First-principles data

cubic ruthenium(VIII) oxide by DD-r2SCANH with spin-orbit coupling -> calculated band gap 4.87 eV